First-principles data

r2SCAN run on AgInS2 (space group P3m1) finished: formation enthalpy = -0.48 eV/atom
r2SCAN run on Ir finished: cell length a = 3.852 Å, calculated density = 22.33 g cm⁻³, average nearest-neighbour interatomic distance = 2.724 Å, closest interatomic contact involving iridium = 2.724 Å; vs experiment: a = 3.839 Å (293 K), density 22.42 g/cm³ (fcc, 293 K)